{"compound": "tetragonal HfTiCoIn", "space_group": "P4mm", "method": "r²SCAN", "bulk modulus [GPa]": 123}